ordered Si<sub>0.75</sub>Ge<sub>0.25</sub>S [No. 5]
functional: HSE06+D3
remark: doubtful: the cell and its end members may not have kept one structure
SiS–GeS mixing energy (Imma endmembers as reference): 1.186 meV/atom